r2SCAN+rVV10 predicts that a single W adatom on the Cu(111) surface whose outermost layer is one-quarter Al (remark: functionals disagree on its spin; the added element's arrangement is assumed) has an energy change on exchange with a surface atom of -1.972 eV.
GGA-PBEsol gives one adsorbed Mg atom on an Pd(100) substrate an energy change on exchange with a surface atom of 0.175 eV.
r2SCAN+rVV10 gives a lone Ti atom adsorbed on Au(111) with both in-plane lattice constants expanded by 1.5% an energy change on exchange with a surface atom of -1.300 eV.